Calculated properties

orthorhombic intermetallic Ni5Sn (Cmmm, No. 65) by DFT-r2SCAN -> density of states within about 0.2 eV of the Fermi level 1.353 states/eV per atom